First-principles data

We ran transition-state theory on PBEsol with r2SCAN+rVV10's prefactor on a single titanium atom on the (100) face of iridium (remark: the same calculation in r2SCAN+rVV10 missed its lab check on barriers) and found that its hopping rate per path in the easiest direction at 25 °C is 3.1e-05 s⁻¹, its hopping rate per path in the easiest direction at 100 °C is 0.082 s⁻¹, its hopping rate per path in the easiest direction at 250 °C is 650 s⁻¹ and its hopping rate per path in the easiest direction at 400 °C is 95000 s⁻¹. When an isolated Co adatom on Ta(110) with 25% Ag in the top layer is calculated with transition-state theory on RPBE with r2SCAN+rVV10's prefactor (remark: not checked against measurements; functionals disagree on its spin; the added element's arrangement is assumed), the hopping rate per path in the easiest direction at 25 °C is 2.6e-07 s⁻¹, the hopping rate per path in the easiest direction at 100 °C is 0.0017 s⁻¹, the hopping rate per path in the easiest direction at 250 °C is 40 s⁻¹ and the hopping rate per path in the easiest direction at 400 °C is 11000 s⁻¹. We ran transition-state theory on rev-vdW-DF2 on a single V adatom on the adsorbate-free Ti-terminated TiN(111) face (remark: the same calculation in r2SCAN+rVV10 missed its lab check on barriers; the program warned about an electronic state) and found that its hopping rate per path in the easiest direction at 25 °C is 1.1e+10 s⁻¹, its hopping rate per path in the easiest direction at 100 °C is 3.2e+10 s⁻¹ and its hopping rate per path in the easiest direction at 250 °C is 1.1e+11 s⁻¹. When a single Rh adatom on Pt(100) is calculated with transition-state theory on PBEsol with r2SCAN+rVV10's prefactor (remark: the same calculation in r2SCAN+rVV10 missed its lab check on barriers; functionals disagree on its spin), the hopping rate per path in the easiest direction at 25 °C is 4.9e-09 s⁻¹, the hopping rate per path in the easiest direction at 100 °C is 7.5e-05 s⁻¹, the hopping rate per path in the easiest direction at 250 °C is 4.4 s⁻¹ and the hopping rate per path in the easiest direction at 400 °C is 1900 s⁻¹. We ran transition-state theory on rev-vdW-DF2 with r2SCAN+rVV10's prefactor on one H adatom on a bare (010)-oriented NiSi surface (Pnma cell with its shortest axis along b) (remark: the same calculation in r2SCAN+rVV10 missed its lab check on barriers; probably depends on the cell's size; the thin slab distorts; the surface is metastable, as it has a lower form) and found that its hopping rate per path in the easiest direction at 25 °C is 930 s⁻¹, its hopping rate per path in the easiest direction at 100 °C is 100000 s⁻¹, its hopping rate per path in the easiest direction at 250 °C is 2.1e+07 s⁻¹ and its hopping rate per path in the easiest direction at 400 °C is 4.2e+08 s⁻¹. When a single O adatom on Zn(0001) is calculated with transition-state theory on RPBE with r2SCAN+rVV10's prefactor (remark: the same calculation in r2SCAN+rVV10 missed its lab check on barriers), the hopping rate per path in the easiest direction at 25 °C is 390 s⁻¹, the hopping rate per path in the easiest direction at 100 °C is 49000 s⁻¹, the hopping rate per path in the easiest direction at 250 °C is 1.2e+07 s⁻¹ and the hopping rate per path in the easiest direction at 400 °C is 2.6e+08 s⁻¹. When a single Mo adatom on Au(111) under 3% of biaxial tension is calculated with transition-state theory on r2SCAN+rVV10 (remark: not checked against measurements; the adatom is metastable, as it's lower once it enters or rearranges the surface; functionals disagree on its spin), the hopping rate per path in the easiest direction at 25 °C is 1e+11 s⁻¹. When an isolated Co adatom on Cu(111) with 25% Sb in the top layer is calculated with transition-state theory on PBEsol with r2SCAN+rVV10's prefactor (remark: not checked against measurements; the added element's arrangement is assumed), the hopping rate per path in the easiest direction at 25 °C is 1.5e+07 s⁻¹, the hopping rate per path in the easiest direction at 100 °C is 1.7e+08 s⁻¹, the hopping rate per path in the easiest direction at 250 °C is 2.6e+09 s⁻¹ and the hopping rate per path in the easiest direction at 400 °C is 1.2e+10 s⁻¹. We ran transition-state theory on PBEsol on an isolated Cu adatom on Al(111) with 25% Mn in the top layer (remark: not checked against measurements; the adatom is metastable, as it's lower once it enters or rearranges the surface; the adatom is partly embedded, or the surface buckles under it; the added element's arrangement is assumed) and found that its hopping rate per path in the easiest direction at 25 °C is 2.6e-06 s⁻¹, its hopping rate per path in the easiest direction at 100 °C is 0.012 s⁻¹, its hopping rate per path in the easiest direction at 250 °C is 190 s⁻¹ and its hopping rate per path in the easiest direction at 400 °C is 41000 s⁻¹. We ran transition-state theory on r2SCAN+rVV10 on an isolated Na adatom on F-passivated Si(111) with one F per top-layer Si atom (remark: this method missed its lab check on barriers; may depend on the cell and k-mesh; an idealized termination) and found that its hopping rate per path in the easiest direction at 25 °C is 1.6e+09 s⁻¹, its hopping rate per path in the easiest direction at 100 °C is 7.4e+09 s⁻¹, its hopping rate per path in the easiest direction at 250 °C is 4.3e+10 s⁻¹ and its hopping rate per path in the easiest direction at 400 °C is 1.2e+11 s⁻¹. We ran transition-state theory on RPBE with PBEsol's prefactor on a single Co adatom on a coherently strained Ru bilayer on a substrate of Rh(111) (remark: not checked against measurements; the added element's arrangement is assumed) and found that its hopping rate per path in the easiest direction at 25 °C is 1.6e+08 s⁻¹, its hopping rate per path in the easiest direction at 100 °C is 1.2e+09 s⁻¹, its hopping rate per path in the easiest direction at 250 °C is 1.2e+10 s⁻¹ and its hopping rate per path in the easiest direction at 400 °C is 4.1e+10 s⁻¹. We ran transition-state theory on PBEsol with r2SCAN+rVV10's prefactor on an individual Pt adatom on Ag(111) at +1.5% (tensile) in-plane biaxial strain (remark: not checked against measurements; only a scale, as the barrier is under 3 kT) and found that its hopping rate per path in the easiest direction at 25 °C is 1.4e+11 s⁻¹, its hopping rate per path in the easiest direction at 100 °C is 2.3e+11 s⁻¹, its hopping rate per path in the easiest direction at 250 °C is 4.3e+11 s⁻¹ and its hopping rate per path in the easiest direction at 400 °C is 6e+11 s⁻¹. When a single lead atom on the (10-10) face of ruthenium is calculated with transition-state theory on RPBE with PBEsol's prefactor (remark: the same calculation in r2SCAN+rVV10 missed its lab check on barriers; the program warned about an electronic state; the slab's magnetism may be an artefact; only a scale, as the barrier is under 3 kT), the hopping rate per path in the easiest direction at 400 °C is 9.2e+10 s⁻¹. When a single tantalum atom on the (211) face of tungsten is calculated with transition-state theory on r2SCAN+rVV10 with PBEsol's prefactor (remark: this method missed its lab check on barriers; the program warned about an electronic state; the slab's magnetism may be an artefact), the hopping rate per path in the easiest direction at 25 °C is 1.5 s⁻¹, the hopping rate per path in the easiest direction at 100 °C is 410 s⁻¹, the hopping rate per path in the easiest direction at 250 °C is 240000 s⁻¹ and the hopping rate per path in the easiest direction at 400 °C is 8.4e+06 s⁻¹. We ran transition-state theory on rev-vdW-DF2 with r2SCAN+rVV10's prefactor on a single Nb atom adsorbed on monolayer 1T-SnS2 (remark: the same calculation in r2SCAN+rVV10 missed its lab check on barriers) and found that its hopping rate per path in the easiest direction at 25 °C is 0.16 s⁻¹, its hopping rate per path in the easiest direction at 100 °C is 87 s⁻¹, its hopping rate per path in the easiest direction at 250 °C is 120000 s⁻¹ and its hopping rate per path in the easiest direction at 400 °C is 6.4e+06 s⁻¹. When a lone antimony adatom on bare cubic-phase TaN(100) with a distorted structure is calculated with transition-state theory on rev-vdW-DF2 (remark: the same calculation in r2SCAN+rVV10 missed its lab check on barriers; a lower route may have been missed; a soft, vacancy-free slab, unlike the real crystal), the hopping rate per path in the easiest direction at 25 °C is 270000 s⁻¹, the hopping rate per path in the easiest direction at 100 °C is 6e+06 s⁻¹, the hopping rate per path in the easiest direction at 250 °C is 2e+08 s⁻¹ and the hopping rate per path in the easiest direction at 400 °C is 1.4e+09 s⁻¹.